Calculated properties

At the PBEsol on r2SCAN+rVV10 geometries level, Al-doped, O-deficient anatase TiO2 (2 Al_Ti + 1 V_O in 8 f.u.) (SG P-1, 1 SQS cell, unstressed, ideal-anatase axes a ≤ b) (remark: not checked against measurements; the anatase cell is partly reconstructed) shows a mean Born effective charge of O along a of -2.50 e, a mean Born effective charge of O along b of -2.43 e and a mean Born effective charge of O along c of -2.47 e. According to PBEsol on r2SCAN+rVV10 geometries, rutile-type TiO2 with 2 substitutional Sc on the Ti sublattice and 1 vacancy on the O sublattice per 8-formula-unit cell ((101) film strained to lattice-match SnO2, minimum-energy configuration among those sampled, P1 space group, ideal rutile coordinate system) (remark: not checked against measurements) has a mean Born effective charge of O along a of -2.62 e, a mean Born effective charge of O along b of -2.64 e and a mean Born effective charge of O along c of -3.12 e. At the PBEsol on r2SCAN+rVV10 geometries level, rutile-type TiO2 with 2 substitutional Al on the Ti sublattice and 1 vacancy on the O sublattice per 16-formula-unit cell (lowest arrangement found, (110) film at -2% biaxial strain, space group Fmm2, the ideal rutile cell's axes a ≤ b) (remark: not checked against measurements; the rutile cell can't hold a distortion that may lower it; for one orientation of the dopants) shows a mean Born effective charge of O along a of -2.66 e, a mean Born effective charge of O along b of -2.66 e and a mean Born effective charge of O along c of -3.36 e. According to PBEsol on r2SCAN+rVV10 geometries, Ruddlesden-Popper-type Ca2ZrO4 ((001) film, ε_biaxial = +2%, SG Pbca, ideal RP axes a ≤ b) (remark: not checked against measurements) has a mean Born effective charge of O along a of -2.57 e, a mean Born effective charge of O along b of -2.57 e and a mean Born effective charge of O along c of -2.47 e. According to PBEsol on r2SCAN+rVV10 geometries, H-doped perovskite BaTiO3 (2 interstitial H, 1 Ba-site vacancy in 8 formula units) (lowest-energy configuration found, zero stress, space group P1, pseudocubic axes with a ≤ b ≤ c) (remark: not checked against measurements) has a mean Born effective charge of O along a of -3.00 e, a mean Born effective charge of O along b of -2.76 e, a mean Born effective charge of O along c of -2.73 e, a mean Born effective charge of H along a of 0.38 e, a mean Born effective charge of H along b of 0.45 e and a mean Born effective charge of H along c of 0.47 e. At the PBEsol on r2SCAN+rVV10 geometries level, rutile TiO2 with 2 In for Ti and 2 Cl for O in 8 formula units (lowest arrangement found, stress-free, space group Imma, the ideal rutile cell's axes a ≤ b) (remark: not checked against measurements) shows a mean Born effective charge of O along a of -2.77 e, a mean Born effective charge of O along b of -2.77 e, a mean Born effective charge of O along c of -3.12 e, a mean Born effective charge of Cl along a of -1.31 e, a mean Born effective charge of Cl along b of -1.31 e and a mean Born effective charge of Cl along c of -1.59 e. According to PBEsol on r2SCAN+rVV10 geometries, a (110) superlattice of perovskite SrTiO3 and CaHfO3 (1 and 1 cation planes in turn, stress-free, space group Ccc2, pseudocubic axes a ≤ b) (remark: not checked against measurements) has a mean Born effective charge of O along a of -2.81 e, a mean Born effective charge of O along b of -2.81 e and a mean Born effective charge of O along c of -2.62 e. At the PBEsol on r2SCAN+rVV10 geometries level, rutile-type TiO2 with 2 substitutional Al on the Ti sublattice and 1 vacancy on the O sublattice per 16-formula-unit cell (lowest arrangement found, (101) film clamped to the lattice of IrO2, space group Cm, the ideal rutile cell's axes) (remark: not checked against measurements; the rutile cell can't hold a distortion that may lower it; functionals give different space groups; for one orientation of the dopants) shows a mean Born effective charge of O along a of -2.81 e, a mean Born effective charge of O along b of -2.69 e and a mean Born effective charge of O along c of -3.44 e. At the PBEsol on r2SCAN+rVV10 geometries level, In-doped rutile TiO2 with 1 In replacing Ti and 1 interstitial Li per 8 formula units (lowest-energy config. found, stress = 0, SG P1, ideal rutile axes, a ≤ b) (remark: not checked against measurements) shows a mean Born effective charge of O along a of -2.65 e, a mean Born effective charge of O along b of -2.84 e, a mean Born effective charge of O along c of -3.35 e, a mean Born effective charge of Li along a of 0.94 e, a mean Born effective charge of Li along b of 1.13 e and a mean Born effective charge of Li along c of 0.89 e. At the PBEsol on r2SCAN+rVV10 geometries level, MgO:Be (rock salt, 4 Be_Mg in 16 f.u.) (single quasirandom P1 structure, (001) thin film at a biaxial misfit strain of 0%, pseudocubic lattice parameters a ≤ b) (remark: not checked against measurements) shows a mean Born effective charge of O along a of -1.94 e, a mean Born effective charge of O along b of -1.95 e and a mean Born effective charge of O along c of -1.94 e. At the PBEsol on r2SCAN+rVV10 geometries level, BaTiO3 (perovskite, 8 f.u.) with 1 Sc-for-Ti and 1 Ta-for-Ti substitutions (most stable configuration found, fully relaxed, monoclinic Cm, pseudocubic a ≤ b ≤ c) (remark: not checked against measurements) shows a mean Born effective charge of O along a of -3.01 e, a mean Born effective charge of O along b of -3.01 e and a mean Born effective charge of O along c of -2.84 e. According to PBEsol on r2SCAN+rVV10 geometries, rutile-type TiO2 with 1 substitutional Zn on the Ti sublattice and 1 vacancy on the O sublattice per 8-formula-unit cell (energetically most favorable arrangement found, stress-free monoclinic cell (Cm), referred to ideal rutile axes with a ≤ b) (remark: not checked against measurements) has a mean Born effective charge of O along a of -2.76 e, a mean Born effective charge of O along b of -2.76 e and a mean Born effective charge of O along c of -3.19 e. At the PBEsol on r2SCAN+rVV10 geometries level, perovskite-type BaSnO3 ((001)-oriented film under +2% biaxial strain, space group P4/mmm, pseudocubic setting with a ≤ b) (remark: not checked against measurements) shows a mean Born effective charge of O along a of -2.42 e, a mean Born effective charge of O along b of -2.42 e and a mean Born effective charge of O along c of -2.40 e. At the PBEsol on r2SCAN+rVV10 geometries level, a rutile (001) TiO2/GeO2 SL (alternating 7 and 1 cation layers, zero stress, space group C2/m, ideal rutile axes with a ≤ b) (remark: not checked against measurements) shows a mean Born effective charge of O along a of -2.97 e, a mean Born effective charge of O along b of -2.97 e and a mean Born effective charge of O along c of -3.56 e. According to PBEsol on r2SCAN+rVV10 geometries, rutile-type TiO2 with 2 substitutional Al on the Ti sublattice and 1 vacancy on the O sublattice per 8-formula-unit cell (most stable structure found, P1 symmetry, (110) film epitaxially constrained to SnO2, axes referred to ideal rutile with a ≤ b) (remark: not checked against measurements) has a mean Born effective charge of O along a of -2.33 e, a mean Born effective charge of O along b of -2.48 e and a mean Born effective charge of O along c of -2.70 e. At the PBEsol on r2SCAN+rVV10 geometries level, Y/F co-substituted anatase TiO2 with 1 Y on the Ti sublattice and 1 F on the O sublattice per 8 f.u. (minimum-energy configuration among those tried, stress σ = 0, SG Cm, ideal anatase axes a ≤ b) (remark: not checked against measurements; functionals give different space groups) shows a mean Born effective charge of O along a of -2.83 e, a mean Born effective charge of O along b of -3.24 e, a mean Born effective charge of O along c of -2.81 e, a mean Born effective charge of F along a of -3.53 e, a mean Born effective charge of F along b of -0.87 e and a mean Born effective charge of F along c of -0.88 e. At the PBEsol on r2SCAN+rVV10 geometries level, rutile TiO2 with 3 Ti replaced by Ge in a supercell of 8 formula units (one quasi-random cell, stress-free, space group C2/m, the ideal rutile cell's axes a ≤ b) (remark: not checked against measurements) shows a mean Born effective charge of O along a of -2.68 e, a mean Born effective charge of O along b of -2.68 e and a mean Born effective charge of O along c of -3.11 e. According to PBEsol on r2SCAN+rVV10 geometries, a (110) superlattice of rutile TiO2 and SiO2 (2 and 1 cation planes in turn, stress-free, space group Cmcm, the ideal rutile cell's axes a ≤ b) (remark: not checked against measurements; functionals give different space groups; one mode may be slightly unstable) has a mean Born effective charge of O along a of -2.62 e, a mean Born effective charge of O along b of -2.62 e and a mean Born effective charge of O along c of -3.26 e. At the PBEsol on r2SCAN+rVV10 geometries level, anatase TiO2 with 4 Hf for Ti in 8 formula units (one quasi-random cell, stress-free, space group P21, the ideal anatase cell's axes a ≤ b) (remark: not checked against measurements) shows a mean Born effective charge of O along a of -2.91 e, a mean Born effective charge of O along b of -2.91 e and a mean Born effective charge of O along c of -2.61 e. According to PBEsol on r2SCAN+rVV10 geometries, rutile TiO2 with 2 La for Ti and 1 O vacancy in 8 formula units (lowest arrangement found, (110) film at 0% biaxial strain, space group P1, the ideal rutile cell's axes a ≤ b) (remark: not checked against measurements; the rutile cell is partly reconstructed; for one orientation of the dopants) has a mean Born effective charge of O along a of -2.44 e, a mean Born effective charge of O along b of -2.51 e and a mean Born effective charge of O along c of -2.83 e. According to PBEsol on r2SCAN+rVV10 geometries, (Mg, La) co-substituted perovskite SrTiO3 (1 Mg on Ti sites and 2 La on Sr sites per 4 formula units) (lowest-energy configuration found, zero stress, space group P1, pseudocubic axes with a ≤ b ≤ c) (remark: not checked against measurements) has a mean Born effective charge of O along a of -2.85 e, a mean Born effective charge of O along b of -2.80 e and a mean Born effective charge of O along c of -2.91 e. At the PBEsol on r2SCAN+rVV10 geometries level, a rutile cell of 8 TiO2 formula units with substitution of 1 Mg for Ti and 2 F for O (zero-stress geometry in C2/m, lowest-energy atomic arrangement found, directions of the perfect rutile cell, taking a ≤ b) (remark: not checked against measurements) shows a mean Born effective charge of O along a of -2.73 e, a mean Born effective charge of O along b of -2.73 e, a mean Born effective charge of O along c of -3.43 e, a mean Born effective charge of F along a of -1.67 e, a mean Born effective charge of F along b of -1.67 e and a mean Born effective charge of F along c of -1.58 e. According to PBEsol on r2SCAN+rVV10 geometries, a (001) superlattice composed of the perovskites SrTiO3 and BaZrO3 (3 and 1 cation planes in turn, stress-free, space group Pc, pseudocubic axes a ≤ b) (remark: not checked against measurements) has a mean Born effective charge of O along a of -2.92 e, a mean Born effective charge of O along b of -2.92 e and a mean Born effective charge of O along c of -3.09 e. According to PBEsol on r2SCAN+rVV10 geometries, perovskite-type LaScO3 ((001)-oriented film under +2% biaxial strain, space group P21/m, pseudocubic setting with a ≤ b) (remark: not checked against measurements) has a mean Born effective charge of O along a of -2.64 e, a mean Born effective charge of O along b of -2.77 e and a mean Born effective charge of O along c of -2.81 e. At the PBEsol on r2SCAN+rVV10 geometries level, rutile TiO2 with 2 Ti replaced by Ge in a supercell of 8 formula units (space group Cm, single quasi-random configuration, relaxed stress-free cell, referred to ideal rutile axes with a ≤ b) (remark: not checked against measurements) shows a mean Born effective charge of O along a of -2.88 e, a mean Born effective charge of O along b of -2.88 e and a mean Born effective charge of O along c of -3.36 e. At the PBEsol on r2SCAN+rVV10 geometries level, perovskite-type KNbO3 ((001) thin film at a biaxial misfit strain of -1%, Cm symmetry, a ≤ b in pseudocubic notation) (remark: not checked against measurements; functionals give different space groups) shows a mean Born effective charge of O along a of -3.27 e, a mean Born effective charge of O along b of -3.27 e and a mean Born effective charge of O along c of -2.74 e. At the PBEsol on r2SCAN+rVV10 geometries level, perovskite-type BaZrO3 ((001)-oriented film under -3% biaxial strain, space group I4/mcm, pseudocubic setting with a ≤ b) (remark: not checked against measurements) shows a mean Born effective charge of O along a of -2.97 e, a mean Born effective charge of O along b of -2.97 e and a mean Born effective charge of O along c of -2.88 e. At the PBEsol on r2SCAN+rVV10 geometries level, Sn-doped anatase TiO2 (1 Sn replacing Ti per 8 f.u.) (P-42m film, (001) orientation, biaxial strain of -2%, a ≤ b along the ideal anatase axes) (remark: not checked against measurements; its symmetry isn't settled) shows a mean Born effective charge of O along a of -3.07 e, a mean Born effective charge of O along b of -3.07 e and a mean Born effective charge of O along c of -2.64 e. According to PBEsol on r2SCAN+rVV10 geometries, a rutile (001) TiO2/ZrO2 SL (7 and 1 cation planes in turn, stress-free, space group Pmna, the ideal rutile cell's axes a ≤ b) (remark: not checked against measurements) has a mean Born effective charge of O along a of -3.00 e, a mean Born effective charge of O along b of -3.00 e and a mean Born effective charge of O along c of -3.66 e. According to PBEsol on r2SCAN+rVV10 geometries, Er-doped, O-deficient anatase TiO2 (2 Er_Ti + 1 V_O in 16 f.u.) (lowest-energy configuration found, zero stress, space group P1, axes of the ideal anatase cell with a ≤ b) (remark: not checked against measurements; the anatase cell is probably only metastable) has a mean Born effective charge of O along a of -2.91 e, a mean Born effective charge of O along b of -3.10 e and a mean Born effective charge of O along c of -2.71 e. According to PBEsol on r2SCAN+rVV10 geometries, rutile TiO2 with 2 Ga for Ti and 2 interstitial H in 8 formula units (lowest arrangement found, stress-free, space group P1, the ideal rutile cell's axes a ≤ b) (remark: not checked against measurements) has a mean Born effective charge of O along a of -2.57 e, a mean Born effective charge of O along b of -2.61 e, a mean Born effective charge of O along c of -3.08 e, a mean Born effective charge of H along a of 0.86 e, a mean Born effective charge of H along b of 0.58 e and a mean Born effective charge of H along c of 0.39 e. According to PBEsol on r2SCAN+rVV10 geometries, Sb/N co-substituted anatase TiO2 with 1 Sb on the Ti sublattice and 1 N on the O sublattice per 8 f.u. (minimum-energy configuration among those tried, stress σ = 0, SG Cm, ideal anatase axes a ≤ b) (remark: not checked against measurements) has a mean Born effective charge of O along a of -3.16 e, a mean Born effective charge of O along b of -3.00 e, a mean Born effective charge of O along c of -2.75 e, a mean Born effective charge of N along a of -1.24 e, a mean Born effective charge of N along b of -4.63 e and a mean Born effective charge of N along c of -3.53 e.